Simulation summary

Compound, Symmetry, Case, Functional, Electron affinity [eV]
MoSSe, "Pmma, no. 51", "nanosheet, thickness 1 layer", rev-vdW-DF2, 4.23